First-principles data

Formula & System & Method & Remark & Result \\
\hline
N at the Σ5 (001) twist grain boundary in fcc Cu & one solute atom per 0.64 nm² & GGA-PBEsol & the same calculation in r2SCAN missed its lab check & min E$_{seg}$ vs. interstitial solute in bulk Cu (E$_{seg}$ < 0: segregation favored) -0.65 eV \\
H at the coincidence interface of Cu(111) with Ta-terminated trigonal Ta2N(0001) & one solute atom per 0.72 nm², matched at 13:9 surface cells, rotated by 13.9°, Ta2N strained by -1.2% and -1.2% & GGA-PBEsol & not checked against measurements; an idealized interface, with no sites tried inside the Ta2N & min E$_{seg}$ vs. interstitial solute in bulk Cu (E$_{seg}$ < 0: segregation favored) -0.44 eV \\
interfacial C in the Cu(111)/N-TiN(111) coincidence interface (N-terminated TiN) & most stable interstitial site, one solute atom per 0.66 nm², matched at 4:3 surface cells, rotated by 30°, TiN strained by -2.4% and -2.4% & r2SCAN meta-GGA & not checked against measurements; an idealized interface, with no sites tried inside the TiN & energy change on moving the solute from an interstitial site in bulk Cu to the segregation site -0.02 eV \\
C at the coincidence interface of Cu(111) with C-terminated 3C-SiC(-1-1-1) & most stable interstitial site, one solute atom per 0.72 nm², matched at 13:9 surface cells, rotated by 13.9°, SiC strained by -1.4% and -1.4% & r2SCAN meta-GGA & not checked against measurements; an idealized interface, with no sites tried inside the SiC & energy change on moving the solute from an interstitial site in bulk Cu to the segregation site -0.14 eV \\
carbon at the coincidence-lattice interface of copper (111) with the oxygen-terminated (0001) face of α-quartz SiO$_2$ & one solute atom per 0.66 nm², matched at 4:1 surface cells, rotated by 0°, SiO2 strained by 2.8% and 2.8% & r2SCAN meta-GGA & not checked against measurements; an idealized interface, with no sites tried inside the SiO2; a lower, rearranged form isn't counted & min E$_{seg}$ vs. interstitial solute in bulk Cu (E$_{seg}$ < 0: segregation favored) -0.49 eV \\
C impurity at the coincidence-matched Cu(111)/Ta(110) (bcc) heterointerface & one solute atom per 0.78 nm², matched at 14:10 surface cells, rotated by 10.2°, Ta strained by 3.1% and -2.7% & r2SCAN meta-GGA & not checked against measurements; an idealized interface, with no sites tried inside the Ta & min E$_{seg}$ vs. interstitial solute in bulk Cu (E$_{seg}$ < 0: segregation favored) -3.35 eV \\
H-doped Cu(111)/bilayer graphene coincidence interface & one solute atom per 0.66 nm², matched at 12:13 surface cells, rotated by 16.1°, graphene strained by -1.5% and -1.5% & RPBE+D4 & not checked against measurements; an idealized interface, with no sites tried inside the graphene & min E$_{seg}$ vs. interstitial solute in bulk Cu (E$_{seg}$ < 0: segregation favored) -0.59 eV \\
boron segregated at the Cu(111)∥Ru(0001) coincidence interface & substituting for Cu 0.3 Å from the interface plane, one solute atom per 0.72 nm², matched at 13:12 surface cells, rotated by 16.1°, Ru strained by -2.7% and -2.7% & r2SCAN meta-GGA & not checked against measurements; an idealized interface, with no sites tried inside the Ru & energy change on moving the solute from an interstitial site in bulk Cu to the segregation site -1.22 eV \\
N at the coincidence interface of Cu(111) with N-terminated WC-type TaN(0001) & most stable interstitial site, one solute atom per 0.66 nm², matched at 4:3 surface cells, rotated by 30°, TaN strained by -0.6% and -0.6% & r2SCAN meta-GGA & not checked against measurements; an idealized interface, with no sites tried inside the TaN & energy change on moving the solute from an interstitial site in bulk Cu to the segregation site -0.06 eV \\
C at the coincidence interface of Cu(111) with Ti(0001) & substituting for Cu on the interface plane, one solute atom per 0.66 nm², matched at 4:3 surface cells, rotated by 30°, Ti strained by -0.6% and -0.6% & r2SCAN meta-GGA & not checked against measurements; an idealized interface, with no sites tried inside the Ti; a lower, rearranged form isn't counted; the solute relaxes over 1 Å off that site & energy change on moving the solute from an interstitial site in bulk Cu to the segregation site -0.83 eV \\
oxygen at the coincidence-lattice interface of copper (111) with the (0001) face of β-phase Si$_3$N$_4$ & most stable interstitial site, one solute atom per 0.50 nm², matched at 9:1 surface cells, rotated by 0°, Si3N4 strained by -0.3% and -0.3% & r2SCAN meta-GGA & not checked against measurements; an idealized interface, with no sites tried inside the Si3N4 & energy change on moving the solute from an interstitial site in bulk Cu to the segregation site -2.95 eV \\